Compound; Space group; Case; Theory; Remark; Result
NaTlSe2; I-4m2; -; DFT-r2SCAN; -; volume 26 Å³ per atom
Sn₇Si₅; Cm, #8; -; r2SCAN+rVV10; doubtful: it includes the strain energy of another functional's geometry; formation energy 0.1 eV per atom
barium tritelluride (BaTe₃); P-42₁m, #113; -1.2% uniaxial strain along [100]; DFT-PBEsol; without LO-TO splitting; highest zone-center phonon frequency 145 cm⁻¹
HfSrS₆; -; nanosheet; DFT-r2SCAN; -; density of states within about 0.2 eV of the Fermi level 0.275 states/eV per atom
TiHfPb₂O₆; Pmm2, #25; +2.4% biaxial strain in the (001) plane; DFT-PBE; -; "energy relative to the unstrained cell 9.314 meV/atom; mean in-plane stress, positive in tension 4.783 GPa"
Al₅GaIn₂N₈; P3m1, #156; +0.8% biaxial strain in the (0001) plane; DFT-PBE; -; mean electron effective mass 0.23 electron masses
CdSiN2; P-6m2; on the lattice of ZnSiN2; PBEsol+D3(BJ); -; density of states at the Fermi level 0.344 states/eV per atom
BaTaO3; Pm-3m; -; PET-OMAD-S (machine-learned potential); -; "longitudinal speed of sound in a polycrystal 5.957 km/s; transverse speed of sound in a polycrystal 3.251 km/s; elastic Debye temperature 453.0 K"
boron subphosphide (B₆P); R-3m, #166; at 1.5 GPa; MACE-MPA-0 (machine-learned potential); -; volume 9 Å³ per atom
Ta₃WSe₂Te₆; P3m1, #156; -; rev-vdW-DF2; -; "density 8.948 g/cm³; mean distance to the nearest neighbour 2.727 Å; lattice constant a 3.582 Å; lattice constant c 27.56 Å; mean distance from the Ta site to its 6 nearest neighbours 2.764 Å"
OsPAs; Pmn2₁, #31; -; MACE-MPA-0 (machine-learned potential); -; formation energy -0.4 eV per atom
Ag₃Cl₂Br; P-6m2, #187; -; MACE-MPA-0 (machine-learned potential); without LO-TO splitting; highest zone-center phonon frequency 202 cm⁻¹